Compound	System	Method	Remark	Energy of mixing from InS and GaS as such sheets [meV/atom]
GaIn2S3	isolated sheet	PW91	doubtful: it includes the strain energy of another functional's geometry	5.822